Simulation summary

DFT (r2SCAN) gives intermetallic Ba2Ag6InAl (C2/m) an elastic constant (C11) of 71.6 GPa, an elastic constant (C12) of 39.8 GPa, an elastic constant (C13) of 37.7 GPa, an elastic constant (C22) of 57.9 GPa, an elastic constant (C23) of 42.0 GPa and an elastic constant (C33) of 75.1 GPa.
DFT (r2SCAN) gives ZnInP (R-3m) a mean Bader basin volume (Zn) of 13.7 Å³, a mean Bader basin volume (In) of 25.4 Å³ and a mean Bader basin volume (P) of 23.7 Å³.
r²SCAN+rVV10 predicts that C19H15NO5 (P-1) has a distance to the next valence band of 0.00 eV.
r²SCAN+SOC predicts that VCr (Imma) has an orbital moments (spins along a, V) of -0.012 μB, an orbital moments (spins along a, Cr) of -0.010 μB, an orbital moments (spins along c, V) of -0.012 μB and an orbital moments (spins along c, Cr) of -0.009 μB.
DFT (r2SCAN) predicts that Sc6SnS4 (scandium tin sulfide) (Cmcm) has a states at the Fermi level of 0.53 per eV per atom.
DFT (r2SCAN) predicts that EuZrS3 (europium zirconium sulfide) (Pnma) has a field gradient Vzz (Eu) of -7.71 ×10²¹ V/m², a field gradient's asymmetry (Eu) of 0.39, a quadrupole coupling size (Eu) of 168 MHz, a highest NQR line (Eu) of 49.1 MHz, a field gradient Vzz (Zr) of 2.58 ×10²¹ V/m² and a field gradient's asymmetry (Zr) of 0.68.
DFT (r2SCAN) gives intermetallic Sr2Rh2Al (C2/c) a field gradient Vzz (Sr) of 7.86 ×10²¹ V/m², a field gradient's asymmetry (Sr) of 0.97, a quadrupole coupling size (Sr) of 58.0 MHz, a highest NQR line (Sr) of 8.89 MHz, a field gradient Vzz (Rh) of -10.8 ×10²¹ V/m² and a field gradient's asymmetry (Rh) of 0.10.
DFT (r2SCAN) gives Mn2IrS4 (manganese iridium sulfide) (P4122) a volume of 18 Å³/atom.
DFT (r2SCAN) predicts that intermetallic Y4Pt3Au (Pmm2) has a nearest neighbours (Y–Pt) of 2.85 Å and a nearest neighbours (Pt–Au) of 2.91 Å.
DFT (r2SCAN) gives Y3Zr3IrTe2 (yttrium zirconium iridium telluride) (P-62m) a states at the Fermi level per eV per atom of its element (Y 4d) of 0.72, a states at the Fermi level per eV per atom of its element (Zr 4d) of 1.23, a states at the Fermi level per eV per atom of its element (Ir 5d) of 0.36, a states at the Fermi level per eV per atom of its element (Te 5s) of 0.004 and a states at the Fermi level per eV per atom of its element (Te 5p) of 0.060.
DFT (r2SCAN) predicts that Ba2VN3 (Cmcm) has a mean Bader basin volume (Ba) of 26.1 Å³, a mean Bader basin volume (V) of 8.1 Å³ and a mean Bader basin volume (N) of 18.0 Å³.
DFT (r2SCAN) predicts that Ba2PbPuO6 (barium lead plutonium oxide) (Fm-3m) has an electron density of states mass of 3.6 m_e, an effective density of conduction states at 300 K of 1.7e+20 per cm³, a distance to the next conduction band of its spin of 0.33 eV, a hole density of states mass of 30 m_e, an effective density of valence states at 300 K of 4.1e+21 per cm³ and a distance to the next valence band of its spin of 0.00 eV.
DFT (r2SCAN) gives antimony-121 Mössbauer spectra of Pd9Ga2Sb (palladium gallium antimonide) (P4/mmm) an isomer shift against InSb (Sb) of 0.29 mm/s, a quadrupole coupling (Sb) of -1.10 mm/s, a field gradient Vzz (Sb) of 2.52 ×10²¹ V/m² and a field gradient's asymmetry (Sb) of 0.00.
r²SCAN+U gives SrCoIrO6 (strontium cobalt iridium oxide) (P312) a quadrupole coupling size (Co) of 18.5 MHz, a highest NQR line (Co) of 3.91 MHz, a field gradient Vzz (O) of -5.73 ×10²¹ V/m², a field gradient's asymmetry (O) of 0.95, a quadrupole coupling size (O) of 3.55 MHz and a highest NQR line (O) of 0.946 MHz.
DFT (r2SCAN) gives intermetallic CaYPt2 (Amm2) a mean Bader basin volume (Ca) of 13.0 Å³, a mean Bader basin volume (Y) of 15.7 Å³ and a mean Bader basin volume (Pt) of 30.4 Å³.
DFT (r2SCAN) gives Pd6PtGa (P4/mmm) a shear modulus of 47.0 GPa, a Young's modulus of 130 GPa, a Poisson ratio of 0.39, a density of 12.7 g/cm³, a hydrostatic bulk modulus of 192 GPa and a universal anisotropy index of 2.2.
r²SCAN+U predicts that Sr3LaCr2Mo2O12 (Pm) has a volume of 12 Å³/atom.
DFT (r2SCAN) gives intermetallic CoPt4Cu2 (Cmmm) a quadrupole coupling size (Cu) of 9.90 MHz and a highest NQR line (Cu) of 5.02 MHz.
hybrid DFT (HSE06) predicts that SrMg2Sn2 (P21/m) has a calculated band gap of 0.0 eV.
r²SCAN+rVV10 gives Ca2YAgTe4 (P2/m) an elastic constant (C11) of 82.1 GPa, an elastic constant (C12) of 28.0 GPa, an elastic constant (C13) of 36.0 GPa, an elastic constant (C22) of 83.7 GPa, an elastic constant (C23) of 33.7 GPa and an elastic constant (C33) of 72.4 GPa.
DFT (r2SCAN) predicts that Y2Ni3CuAl4 (P-4m2) has an interband ε2 (3 eV) of 7.7 and an interband ε2 (5 eV) of 7.4.
DFT (r2SCAN) gives Hf4C2BiAs (P-6m2) a permittivity at 633 nm (ε1) of -3.1 and a permittivity at 633 nm (ε2) of 17.
r²SCAN+rVV10 predicts that AuBiSb (C2) has an electrons per atom (filled shells, Sb 5s) of 1.8, a band centre from the Fermi level (filled shells, Sb 5s) of -9.43 eV, an electrons per atom (filled shells, Sb 5p) of 3.3 and a band centre from the Fermi level (filled shells, Sb 5p) of -3.33 eV.
DFT (r2SCAN) predicts that intermetallic Sc5MgRu4 (P4/mmm) has a states at the Fermi level of 0.53 per eV per atom.